Computed values

| Formula | System | Theory | Remark | Initial-state O 1s binding-energy shift (relative to its element's mean in the defect-free film) [eV] | Initial-state O 1s binding-energy shift (relative to the same atom without the defect) [eV] |
|---|---|---|---|---|---|
| amorphous indium gallium oxide with an atomic In:Ga ratio of 1:5 | O atom (bonded to 1 In and 2 Ga; 3.46 Å from the defect) at interstitial H (charge -1; as H on metal; nearest metals Ga at 1.6 Å, Ga at 2.9 Å, In at 3.4 Å, In at 3.4 Å and Ga at 3.5 Å) | DFT (r2SCAN) | not checked against measurements; a learned potential made the glass; usually not the lowest form at this charge; without the cell's charged background, about 0.2 eV higher per unit of positive charge; with the core hole its sign may differ | -0.19 | 0.03 |